First-principles data

Formula  Case  Theory  Remark  Result
InGaZnO4 with an amorphous structure  Zn atom (bonded to 4 O; 2.99 Å from the defect) at an O vacancy (charge +2; the missing O was bonded to 1 In, 1 Ga and 1 Zn; nearest metals In at 1.7 Å, Zn at 2.1 Å, Zn at 3.0 Å, Ga at 3.1 Å and Ga at 3.4 Å)  DFT-r2SCAN  not checked against measurements; a learned potential made the glass; includes a lasting rearrangement of the glass; without the cell's charged background, about 0.2 eV higher per unit of positive charge; with the core hole its sign may differ  Zn 1s BE shift (initial state only) vs. mean Zn BE of the defect-free film 0.19 eV; Zn 1s BE shift (initial state only, same atom, defective minus pristine) -0.25 eV
amorphous indium-zinc oxide (2:1 In:Zn)  Zn atom (with a share of the trapped electrons; neighbours O at 2.02, 2.04 and 2.11 Å; nearest metal In at 2.65 Å; 3.28 Å from the defect) at interstitial H (charge -1; as a hydroxyl; nearest metals In at 2.5 Å, Zn at 2.6 Å, In at 2.7 Å, In at 2.9 Å and In at 2.9 Å)  DFT-r2SCAN  not checked against measurements; a learned potential made the glass; it may ionize in a larger cell; metals trap two of the electrons, and in HSE06 such forms are almost never as stable as charge +1; includes a lasting rearrangement of the glass; without the cell's charged background, about 0.2 eV higher per unit of positive charge; with the core hole its sign may differ  Zn 1s BE shift (initial state only) vs. mean Zn BE of the defect-free film 0.84 eV; Zn 1s BE shift (initial state only, same atom, defective minus pristine) 0.72 eV
amorphous phase of In-Ga-Zn-O with 1:3:6 cation stoichiometry  Zn atom (bonded to 4 O and 1 H; to 5 O without the defect; 2.07 Å from the defect) at an O vacancy holding one H (charge +1; as H on metal; the missing O was bonded to 1 Ga and 3 Zn; nearest metals Ga at 1.7 Å, Zn at 2.1 Å, Zn at 2.4 Å, Zn at 2.8 Å and Zn at 3.3 Å)  DFT-r2SCAN  not checked against measurements; a learned potential made the glass; without the cell's charged background, about 0.2 eV higher per unit of positive charge; with the core hole its sign may differ  Zn 1s BE shift (initial state only) vs. mean Zn BE of the defect-free film 0.81 eV; Zn 1s BE shift (initial state only, same atom, defective minus pristine) 0.42 eV
amorphous indium-zinc oxide (1:2 In:Zn)  Zn atom (bonded to 4 O; 2.33 Å from the defect) at interstitial H (charge -1; as H on metal; nearest metals Zn at 1.6 Å, In at 2.0 Å, Zn at 2.3 Å, Zn at 2.8 Å and In at 3.3 Å)  DFT-r2SCAN  not checked against measurements; a learned potential made the glass; usually not the lowest form at this charge; without the cell's charged background, about 0.2 eV higher per unit of positive charge; with the core hole its sign may differ  Zn 1s BE shift (initial state only) vs. mean Zn BE of the defect-free film -0.29 eV; Zn 1s BE shift (initial state only, same atom, defective minus pristine) -0.15 eV
amorphous phase of In-Ga-Zn-O with 1:2:1 cation stoichiometry  Zn atom (bonded to 4 O; 2.47 Å from the defect) at interstitial H (charge +1; as a hydroxyl; nearest metals Zn at 2.5 Å, Zn at 2.5 Å, Zn at 2.5 Å, Ga at 3.2 Å and Ga at 3.2 Å)  DFT-r2SCAN  not checked against measurements; a learned potential made the glass; without the cell's charged background, about 0.2 eV higher per unit of positive charge; with the core hole its sign may differ  Zn 1s BE shift (initial state only) vs. mean Zn BE of the defect-free film -0.23 eV; Zn 1s BE shift (initial state only, same atom, defective minus pristine) -0.01 eV
amorphous indium-zinc oxide (1:1 In:Zn)  Zn atom (bonded to 4 O and 1 H; to 4 O without the defect; 2.01 Å from the defect) at interstitial H (charge -1; as H on metal; nearest metals Zn at 1.8 Å, In at 1.9 Å, Zn at 2.0 Å, Zn at 3.0 Å and In at 3.1 Å)  DFT-r2SCAN  not checked against measurements; a learned potential made the glass; it may ionize in a larger cell; usually not the lowest form at this charge; without the cell's charged background, about 0.2 eV higher per unit of positive charge; with the core hole its sign may differ  Zn 1s BE shift (initial state only) vs. mean Zn BE of the defect-free film -0.20 eV; Zn 1s BE shift (initial state only, same atom, defective minus pristine) 0.02 eV
amorphous phase of In-Ga-Zn-O with 1:3:2 cation stoichiometry  Zn atom (bonded to 3 O; to 4 O without the defect; 1.80 Å from the defect) at an O vacancy (charge 0; the missing O was bonded to 2 Ga and 1 Zn; nearest metals Ga at 1.6 Å, Ga at 1.7 Å, Zn at 1.8 Å, Ga at 3.7 Å and Zn at 3.9 Å)  DFT-r2SCAN  not checked against measurements; a learned potential made the glass; with the core hole its sign may differ  Zn 1s BE shift (initial state only) vs. mean Zn BE of the defect-free film 0.78 eV; Zn 1s BE shift (initial state only, same atom, defective minus pristine) 0.86 eV
amorphous gallium-zinc oxide (1:5 Ga:Zn)  Zn atom (bonded to 4 O; 2.49 Å from the defect) at interstitial H (charge +1; as a hydroxyl; nearest metals Zn at 2.4 Å, Zn at 2.5 Å, Zn at 2.5 Å, Zn at 2.6 Å and Zn at 2.6 Å)  DFT-r2SCAN  not checked against measurements; a learned potential made the glass; without the cell's charged background, about 0.2 eV higher per unit of positive charge; with the core hole its sign may differ  Zn 1s BE shift (initial state only) vs. mean Zn BE of the defect-free film -0.06 eV; Zn 1s BE shift (initial state only, same atom, defective minus pristine) 0.20 eV
amorphous In-Zn oxide (In:Zn = 1:5)  Zn atom (neighbours O at 1.93, 1.94, 2.04 and 2.10 Å; nearest metal Zn at 2.79 Å), defect-free, quenched sample 2  DFT-r2SCAN  not checked against measurements; a learned potential made the glass  Zn 1s BE shift (initial state only) vs. mean Zn BE of the defect-free film 0.04 eV
amorphous phase of In-Ga-Zn-O with 3:1:1 cation stoichiometry  Zn atom (bonded to 4 O; 2.83 Å from the defect) at an O vacancy holding two H (charge +2; as one H on metal and a hydroxyl; the missing O was bonded to 1 In and 3 Zn; nearest metals In at 2.0 Å, Zn at 2.1 Å, Zn at 2.3 Å, Zn at 2.8 Å and Zn at 3.1 Å)  DFT-r2SCAN  not checked against measurements; a learned potential made the glass; without the cell's charged background, about 0.2 eV higher per unit of positive charge; with the core hole its sign may differ  Zn 1s BE shift (initial state only) vs. mean Zn BE of the defect-free film 0.19 eV; Zn 1s BE shift (initial state only, same atom, defective minus pristine) 0.05 eV
amorphous In-Ga-Zn oxide (In:Ga:Zn = 1:1:2)  Zn atom (bonded to 3 O; to 4 O without the defect; 3.17 Å from the defect) at interstitial H (charge -1; as a hydroxyl; nearest metals Zn at 2.5 Å, Zn at 2.5 Å, Zn at 2.6 Å, Ga at 2.7 Å and In at 2.8 Å)  DFT-r2SCAN  not checked against measurements; a learned potential made the glass; metals trap two of the electrons, and in HSE06 such forms are almost never as stable as charge +1; includes a lasting rearrangement of the glass; without the cell's charged background, about 0.2 eV higher per unit of positive charge; with the core hole its sign may differ  Zn 1s BE shift (initial state only) vs. mean Zn BE of the defect-free film 0.36 eV; Zn 1s BE shift (initial state only, same atom, defective minus pristine) 0.89 eV
amorphous phase of In-Ga-Zn-O with 2:1:1 cation stoichiometry  Zn atom (bonded to 4 O; 3.88 Å from the defect) at an O vacancy (charge +2; the missing O was bonded to 1 In, 2 Ga and 1 Zn; nearest metals Ga at 2.1 Å, Ga at 2.2 Å, In at 2.7 Å, Ga at 3.0 Å and Zn at 3.1 Å)  DFT-r2SCAN  not checked against measurements; a learned potential made the glass; includes a lasting rearrangement of the glass; without the cell's charged background, about 0.2 eV higher per unit of positive charge; with the core hole its sign may differ  Zn 1s BE shift (initial state only) vs. mean Zn BE of the defect-free film -0.09 eV; Zn 1s BE shift (initial state only, same atom, defective minus pristine) 0.08 eV
amorphous phase of In-Ga-Zn-O with 3:1:2 cation stoichiometry  Zn atom (bonded to 4 O; 2.95 Å from the defect) at an O vacancy holding two H (charge 0; as two H on metals; the missing O was bonded to 2 In and 1 Ga; nearest metals In at 1.8 Å, Ga at 2.1 Å, In at 2.4 Å, Ga at 3.1 Å and Zn at 3.4 Å)  DFT-r2SCAN  not checked against measurements; a learned potential made the glass; includes a lasting rearrangement of the glass; with the core hole its sign may differ  Zn 1s BE shift (initial state only) vs. mean Zn BE of the defect-free film 0.44 eV; Zn 1s BE shift (initial state only, same atom, defective minus pristine) 0.34 eV
amorphous phase of In-Ga-Zn-O with 3:2:1 cation stoichiometry  Zn atom (bonded to 4 O; 3.43 Å from the defect) at an O vacancy holding two H (charge +2; as one H on metal and a hydroxyl; the missing O was bonded to 2 In and 1 Zn; nearest metals In at 1.9 Å, Zn at 2.3 Å, In at 2.6 Å, Ga at 2.9 Å and Ga at 3.3 Å)  DFT-r2SCAN  not checked against measurements; a learned potential made the glass; without the cell's charged background, about 0.2 eV higher per unit of positive charge; with the core hole its sign may differ  Zn 1s BE shift (initial state only) vs. mean Zn BE of the defect-free film 0.19 eV; Zn 1s BE shift (initial state only, same atom, defective minus pristine) 0.53 eV
amorphous In-Ga-Zn oxide (In:Ga:Zn = 4:2:3)  Zn atom (with a share of the trapped electrons; neighbours O at 1.92, 2.01 and 2.09 Å; nearest metal In at 2.65 Å; 4.87 Å from the defect) at interstitial H (charge -1; as a hydroxyl; nearest metals In at 2.6 Å, In at 2.8 Å, Zn at 2.8 Å, In at 2.9 Å and Zn at 3.0 Å)  DFT-r2SCAN  not checked against measurements; a learned potential made the glass; it may ionize in a larger cell; metals trap two of the electrons, and in HSE06 such forms are almost never as stable as charge +1; without the cell's charged background, about 0.2 eV higher per unit of positive charge; with the core hole its sign may differ  Zn 1s BE shift (initial state only) vs. mean Zn BE of the defect-free film 0.54 eV; Zn 1s BE shift (initial state only, same atom, defective minus pristine) 0.25 eV
amorphous gallium-zinc oxide (1:1 Ga:Zn)  Zn atom (neighbours O at 1.95, 2.00 and 2.21 Å; H at 1.58 Å; nearest metal Ga at 3.11 Å; 1.58 Å from the defect) at interstitial H (charge -1; as H on metal; nearest metals Zn at 1.6 Å, Ga at 2.2 Å, Ga at 2.4 Å, Ga at 2.9 Å and Ga at 3.0 Å)  DFT-r2SCAN  not checked against measurements; a learned potential made the glass; usually not the lowest form at this charge; without the cell's charged background, about 0.2 eV higher per unit of positive charge; with the core hole its sign may differ  Zn 1s BE shift (initial state only) vs. mean Zn BE of the defect-free film 0.47 eV; Zn 1s BE shift (initial state only, same atom, defective minus pristine) 0.09 eV
amorphous phase of In-Ga-Zn-O with 5:1:6 cation stoichiometry  Zn atom (bonded to 5 O; 2.47 Å from the defect) at an O vacancy holding two H (charge +2; as one H on metal and a hydroxyl; the missing O was bonded to 2 In and 1 Ga; nearest metals Ga at 1.7 Å, In at 2.1 Å, Zn at 3.2 Å, In at 3.3 Å and Zn at 3.4 Å)  DFT-r2SCAN  not checked against measurements; a learned potential made the glass; without the cell's charged background, about 0.2 eV higher per unit of positive charge; with the core hole its sign may differ  Zn 1s BE shift (initial state only) vs. mean Zn BE of the defect-free film 0.12 eV; Zn 1s BE shift (initial state only, same atom, defective minus pristine) 0.01 eV
amorphous phase of In-Ga-Zn-O with 1:1:4 cation stoichiometry  Zn atom (bonded to 3 O and 1 H; to 4 O without the defect; 1.77 Å from the defect) at an O vacancy holding one H (charge +1; as H on metal; the missing O was bonded to 1 In and 3 Zn; nearest metals Zn at 1.7 Å, Zn at 1.9 Å, In at 2.2 Å, Zn at 2.5 Å and Ga at 3.6 Å)  DFT-r2SCAN  not checked against measurements; a learned potential made the glass; without the cell's charged background, about 0.2 eV higher per unit of positive charge; with the core hole its sign may differ  Zn 1s BE shift (initial state only) vs. mean Zn BE of the defect-free film 0.60 eV; Zn 1s BE shift (initial state only, same atom, defective minus pristine) 0.81 eV
amorphous phase of In-Ga-Zn-O with 4:1:1 cation stoichiometry  Zn atom (bonded to 4 O; 3.73 Å from the defect) at an O vacancy (charge 0; the missing O was bonded to 1 In, 1 Ga and 2 Zn; nearest metals Ga at 1.6 Å, In at 1.7 Å, Zn at 2.4 Å, Zn at 2.5 Å and Zn at 3.5 Å)  DFT-r2SCAN  not checked against measurements; a learned potential made the glass; with the core hole its sign may differ  Zn 1s BE shift (initial state only) vs. mean Zn BE of the defect-free film 0.36 eV; Zn 1s BE shift (initial state only, same atom, defective minus pristine) 0.53 eV
amorphous indium-zinc oxide (1:3 In:Zn)  Zn atom (bonded to 4 O; 2.77 Å from the defect) at an O vacancy holding one H (charge +1; as H on metal; the missing O was bonded to 2 In and 2 Zn; nearest metals Zn at 1.8 Å, Zn at 2.3 Å, In at 2.5 Å, In at 2.6 Å and Zn at 2.8 Å)  DFT-r2SCAN  not checked against measurements; a learned potential made the glass; without the cell's charged background, about 0.2 eV higher per unit of positive charge; with the core hole its sign may differ  Zn 1s BE shift (initial state only) vs. mean Zn BE of the defect-free film 0.17 eV; Zn 1s BE shift (initial state only, same atom, defective minus pristine) 0.12 eV
amorphous phase of In-Ga-Zn-O with 5:1:3 cation stoichiometry  Zn atom (bonded to 4 O and 1 H; to 4 O without the defect; 1.94 Å from the defect) at interstitial H (charge -1; as H on metal; nearest metals Zn at 1.7 Å, Zn at 1.8 Å, Zn at 1.9 Å, In at 3.3 Å and In at 3.3 Å)  DFT-r2SCAN  not checked against measurements; a learned potential made the glass; usually not the lowest form at this charge; without the cell's charged background, about 0.2 eV higher per unit of positive charge; with the core hole its sign may differ  Zn 1s BE shift (initial state only) vs. mean Zn BE of the defect-free film -0.02 eV; Zn 1s BE shift (initial state only, same atom, defective minus pristine) 0.11 eV